DFT results

Mn3Pd7 (C2/m) by r²SCAN -> C46 2.7 GPa
YPtSi (Pnma) by r²SCAN -> Bader partial charge averaged over Y sites 1.77 e, Bader partial charge averaged over Pt sites -1.79 e, Bader partial charge averaged over Si sites 0.02 e
TiNiPdGa (F-43m) by r²SCAN -> modulus of rigidity 28.3 GPa, Young's modulus 80.5 GPa, transverse contraction ratio 0.42, density 8.53 g/cm3, bulk modulus under hydrostatic loading 176 GPa, universal anisotropic index 9.5
BiNi2BP2O10 (P21/m) by r²SCAN+U -> principal EFG component V_zz at the P site 2.17 ×10²¹ V/m², EFG asymmetry parameter η at the P site 0.57
TiNbP (Pnma) by r²SCAN -> reflectance (λ = 450 nm) 52 %, reflectance (λ = 550 nm) 54 %, reflectance (λ = 633 nm) 55 %, reflectance (λ = 650 nm) 56 %
Y2CoIrB2N2 (P-4m2) by r²SCAN -> bare conduction-electron plasma energy E_p 3.05 eV, minimum Drude plasma frequency over polarization directions 2.80 eV, lowest plasmon excitation energy 15.52 eV, solar absorptivity of the opaque material 54 %, fraction of daylight transmitted by a 10-nm-thick film 43 %, spectral extent of optical hyperbolicity 0.00 eV
Ba2Au6Ga (P-3m1) by r²SCAN -> principal EFG component V_zz at the Ba site -3.00 ×10²¹ V/m², EFG asymmetry parameter η at the Ba site 0.00, magnitude of C_Q(Ba) 17.1 MHz, highest ν_NQR(Ba) 8.55 MHz, principal EFG component V_zz at the Ga site -0.65 ×10²¹ V/m², EFG asymmetry parameter η at the Ga site 0.00
SrPu(PO4)2 (C2/m) by r²SCAN -> Pu atomic magnetic moment μ(Pu) 3.55 μ_B
Y2RhIrAl4 (Amm2) by r²SCAN -> principal EFG component V_zz at the Rh site 3.83 ×10²¹ V/m², EFG asymmetry parameter η at the Rh site 0.53
YHf3Zr2N6 (C2/m) by r²SCAN -> E_f -1.9 eV atom⁻¹
CuPdSe2 (P-1) by r²SCAN -> minimum copper–selenium bond distance d_min 2.36 Å, minimum palladium–selenium bond distance d_min 2.45 Å
Sm(NH2SO3)3·2H2O (P-1) by r²SCAN+rVV10 -> C11 69.6 GPa, C12 9.6 GPa, C13 22.1 GPa, C22 42.7 GPa, C23 23.6 GPa, C33 76.2 GPa
Ba2LaHfO6 (C2/m) by r²SCAN -> average Bader volume of Ba 24.1 Å^3, average Bader volume of La 17.7 Å^3, average Bader volume of Hf 9.9 Å^3, average Bader volume of O 15.2 Å^3
TaPd2Pt5 (I4/mmm) by r²SCAN -> mean atomic volume 15 Å3/atom
CaSn2Bi (P4/mmm) by r²SCAN+rVV10 -> principal EFG component V_zz at the Ca site 0.59 ×10²¹ V/m², EFG asymmetry parameter η at the Ca site 0.00, magnitude of C_Q(Ca) 0.583 MHz, highest ν_NQR(Ca) 0.125 MHz, principal EFG component V_zz at the Sn site 12.5 ×10²¹ V/m², EFG asymmetry parameter η at the Sn site 0.51
BaPt4B4 (I4/m) by r²SCAN -> volume-normalised absorption cross-section of a small spherical particle in water over 400–700 nm 15 μm²/μm³, volume-normalised absorption cross-section of a small spherical particle in water over 700–1350 nm 4.8 μm²/μm³
InGeTaO6 (P-31c) by r²SCAN -> mean atomic volume 11 Å3/atom
YPuI6 (C2) by r²SCAN+rVV10 shifted to the HSE06 gap -> refractive index at 589 nm for light polarized nearly perpendicular to the ab plane 2.01, n(589 nm) at 6° from the a axis 2.06, n_b(589 nm) 2.06
NaAuC2 (P4/mmm) by r²SCAN -> modulus of rigidity 25.3 GPa, Young's modulus 65.3 GPa, transverse contraction ratio 0.29, density 5.60 g/cm3, bulk modulus under hydrostatic loading 28.0 GPa, universal anisotropic index 39
C20H20S4Sn (I-4) by r²SCAN+rVV10 -> average electron effective mass 2.90 m₀
RaCr5Se8 (C2/m) by r²SCAN -> D(E_F) with spin-orbit interaction 0.33 per eV per atom
Cu2HfGa (Fm-3m) by r²SCAN (remark: metallic, and in good metals electrons carry most of the heat) -> K/G 3.32, longitudinal wave speed c_L 4.41 km/s, sound velocity v_T (shear mode) 2.04 km/s, average speed of sound 2.30 km/s, Θ_D 281 K, κ_L,min 0.80 W m⁻¹ K⁻¹
SrIr2GaGe (P4/nmm) by r²SCAN -> Ir 5d orbital occupancy per atom 8.2, DOS-weighted average of E − E_F over occupied Ir 5d states -2.78 eV, Ga 4s orbital occupancy per atom 1.2, DOS-weighted average of E − E_F over occupied Ga 4s states -6.88 eV, Ga 4p orbital occupancy per atom 2.1, DOS-weighted average of E − E_F over occupied Ga 4p states -3.71 eV
LiBiO2 (Ibam) by r²SCAN+rVV10 shifted to the HSE06 gap -> long-wavelength index of refraction 2.24, clamped-ion dielectric permittivity ε(∞) 5.00, n(589 nm) 2.36, static electronic birefringence 0.196, birefringence Δn at 589 nm 0.277, Abbe's number 13